DFT results

InGaZnO4 (space group P2/m), Si on Ga's site next to a vacancy of In, with its cations ordered, in its lowest form at each charge | HSEsol (remark: not checked against measurements) | E(1-/2-) - E_VBM: 1.14 eV | rate of change with pressure of E_T − E_V for the (-1/-2) level: -4 meV/GPa | rate of change with pressure of E_C − E_T for the (-1/-2) level: 27 meV/GPa
a vacancy of Se beside a vacancy of Se across the layer in free-standing monolayer 2H-WSe2 | r2SCAN+rVV10+SOC (remark: such values missed their lab check) | E(0/1-) - E_VBM: 1.21 eV | E_CBM - E(0/1-): 0.20 eV | ε(0/-1) vs. vacuum: -3.88 eV | E(1-/2-) - E_VBM: 2.04 eV | E_CBM - E(1-/2-): -0.63 eV | ε(-1/-2) vs. vacuum: -3.05 eV
single Nb-for-Zr substitution in a free-standing monolayer of beta-ZrNCl | r2SCAN+rVV10 (remark: a shallow level, mostly set by the cell's size; depends on the cell's size; such values missed their lab check) | E(1+/0) - E_VBM: 1.82 eV | E_CBM - E(1+/0): 0.37 eV | ε(+1/0) vs. vacuum: -5.13 eV
alpha-SnO, Nb replacing Sn | r2SCAN+rVV10 with HSE06 band edges (remark: an unsure finite-size correction; less sure for a partly filled d or f shell; a charge may not be stable; this method missed its lab check) | E(2+/1+) - E_VBM: 0.24 eV | E_CBM - E(2+/1+): 0.03 eV
sinoite (Si2ON2), Mo at an interstitial site | HSE06 (remark: a lower state may be missing; less sure for a partly filled d or f shell; the host's gap may be too narrow; this method missed its lab check) | E(3+/2+) - E_VBM: 0.79 eV | E_CBM - E(3+/2+): 5.81 eV | E(2+/1+) - E_VBM: 2.66 eV | E_CBM - E(2+/1+): 3.94 eV | E(1-/3-) - E_VBM: 5.55 eV | E_CBM - E(1-/3-): 1.05 eV
tetragonal ZrSiO4 (space group I41/amd), N replacing O, lowest-energy configuration for each charge state | DD-r2SCAN (remark: not checked against measurements) | E(0/1-) - E_VBM: 3.29 eV | rate of change with pressure of E_T − E_V for the (0/-1) level: 4 meV/GPa | rate of change with pressure of E_C − E_T for the (0/-1) level: 23 meV/GPa
cubic ZnSe, W replacing Zn | DD-RSH-CAM (remark: spin-orbit coupling matters here, and is left out; less sure for a partly filled d or f shell) | E(2+/1+) - E_VBM: 1.35 eV | E_CBM - E(2+/1+): 1.73 eV | E(1+/0) - E_VBM: 2.15 eV | E_CBM - E(1+/0): 0.93 eV
In3AlAs4 (space group P-43m), Ti on In's site, an ordered alloy | G0W0 from r2SCAN + r2SCAN+rVV10 relaxation energies (remark: spin-orbit coupling matters here, and is left out; less sure for a partly filled d or f shell; not converged with the cell's size; not checked against measurements) | E(1+/0) - E_VBM: 0.92 eV
oxygen interstitial defect in amorphous In-Ga-Zn oxide of metal composition In:Ga:Zn = 2:1:2, site of a peroxide dumbbell at defect charge 0, one O lying 2.00 Å from Zn and 2.14 Å from In, its partner 1.93 Å from Zn and 2.27 Å from In | HSE06 (remark: a learned potential made the glass; not checked against measurements, and a related check on crystals missed; one site in one model) | E(0/2-) - E_VBM: 1.97 eV
orthorhombic Si2CN4 (space group Aea2), B replacing Si | r2SCAN with HSE06 band edges + a polaron self-interaction correction (remark: the host's gap may be too narrow; this method missed its lab check) | E(0/1-) - E_VBM: 1.77 eV | E_CBM - E(0/1-): 4.00 eV
monoclinic YAl3N4 (space group Cm), Mg at an interstitial site, ordered alloy | HSE06 (remark: a lower state may be missing; the host's gap may be too narrow; this method missed its lab check) | E(2+/0) - E_VBM: 3.07 eV | E_CBM - E(2+/0): 0.67 eV
zinc-blende AlAs (space group F-43m), W on Al's site | r2SCAN with HSE06 band edges (remark: spin-orbit coupling matters here, and is left out; less sure for a partly filled d or f shell) | E(1+/0) - E_VBM: 1.48 eV | E_CBM - E(1+/0): 0.61 eV
Nb-for-Hf substitution in a freestanding 1T-phase HfSe2 monolayer | rev-vdW-DF2 (remark: such values missed their lab check) | E(1+/0) - E_VBM: 0.17 eV | E_CBM - E(1+/0): 0.40 eV | ε(+1/0) vs. vacuum: -5.52 eV | E(0/1-) - E_VBM: 0.50 eV | E_CBM - E(0/1-): 0.07 eV | ε(0/-1) vs. vacuum: -5.19 eV
Cl vacancy in freestanding monolayer BiOCl | rev-vdW-DF2 (remark: a carrier spreads over the cell; one charge is never the lowest in HSE06 (negative U); such values missed their lab check) | E(1+/0) - E_VBM: 2.62 eV | E_CBM - E(1+/0): 0.13 eV | ε(+1/0) vs. vacuum: -5.04 eV | E(0/1-) - E_VBM: 2.90 eV | E_CBM - E(0/1-): -0.15 eV | ε(0/-1) vs. vacuum: -4.76 eV
alpha-quartz SiO2 (space group P3221), N replacing O | G0W0 from r2SCAN + r2SCAN relaxation energies (remark: the host's gap may be too narrow; not converged with the cell's size; not checked against measurements) | E(0/1-) - E_VBM: 4.91 eV
cubic Y2O3 (space group Ia-3), Si replacing O | r2SCAN with HSE06 band edges (remark: an unsure finite-size correction; a charge may not be stable; the host's gap may be too narrow) | E(6+/5+) - E_VBM: 1.98 eV | E_CBM - E(6+/5+): 3.67 eV
YAG (Y3Al5O12) (space group Ia-3d), Zn on Y's site | DD-RSH-CAM (remark: a lower state may be missing; the host's gap may be too wide; this method missed its lab check) | E(1+/0) - E_VBM: 2.08 eV | E_CBM - E(1+/0): 6.01 eV | E(0/1-) - E_VBM: 2.56 eV | E_CBM - E(0/1-): 5.53 eV
4H-SiC (space group P63mc), Cl on C's site next to a vacancy of C, on the hexagonal site of C and the hexagonal site of C, net spin 1 μB at charge 0 and 0 μB at charge -1 | HISS (remark: this method missed its lab check) | E(0/1-) - E_VBM: 3.23 eV | E_CBM - E(0/1-): 0.46 eV
oxygen interstitial defect in amorphous In-Ga-Zn oxide of metal composition In:Ga:Zn = 2:3:1, at a site where it rests at charge 0 as a peroxide ion, with O bonded to Ga at 2.11 Å, In at 2.20 Å, In at 2.54 Å, and O bonded to Ga at 2.16 Å, In at 2.17 Å, In at 2.48 Å | r2SCAN (remark: a learned potential made the glass; not checked against measurements, and a related check on crystals missed; one site in one model; includes a lasting rearrangement of the glass) | E(0/2-) - E_VBM: 0.68 eV
W on Si's site in free-standing monolayer WSi2N4 | dielectric-dependent range-separated hybrid r2SCAN (remark: such values missed their lab check) | E(1+/0) - E_VBM: 0.71 eV | E_CBM - E(1+/0): 2.55 eV | ε(+1/0) vs. vacuum: -5.08 eV | E(0/1-) - E_VBM: 2.46 eV | E_CBM - E(0/1-): 0.80 eV | ε(0/-1) vs. vacuum: -3.33 eV
beta-Si3N4 (space group P63/m), Sb on N's site, on the N site with 3 Si neighbours at a mean 1.74 Å, net spin 0 μB at charge -2 and 1 μB at charge -3 | DD-r2SCAN (remark: it has rearranged away from the named sites; one charge is never the lowest (negative U)) | E(2-/3-) - E_VBM: 5.94 eV | E_CBM - E(2-/3-): 1.01 eV
monoclinic ZrO2 (space group P21/c), Mg on Zr's site next to interstitial H, in its lowest form at each charge | HSE06 (remark: the pair may not be bound; not checked against measurements) | E(1-/3-) - E_VBM: 4.61 eV | rate of change with pressure of E_T − E_V for the (-1/-3) level: 13 meV/GPa | rate of change with pressure of E_C − E_T for the (-1/-3) level: -16 meV/GPa
zinc-blende InSb (space group F-43m), interstitial P | HSE06 + a hydrogenic model with r2SCAN's band mass (remark: an unsure finite-size correction; a lower state may be missing; spin-orbit coupling matters here, and is left out; this method missed its lab check) | E(1+/0) - E_VBM: 0.36 eV | E_CBM - E(1+/0): 0.00 eV
monoclinic ordered Sc0.125Al0.875N (space group Cm), Fe replacing Al, atomically ordered alloy, substitution at the 2a Wyckoff site, 4 neighbouring N atoms, average site–N distance 1.91 Å | r2SCAN with HSE06 band edges (remark: less sure for a partly filled d or f shell; the host's gap may be too narrow; this method missed its lab check) | E(1-/2-) - E_VBM: 5.03 eV | E_CBM - E(1-/2-): 0.31 eV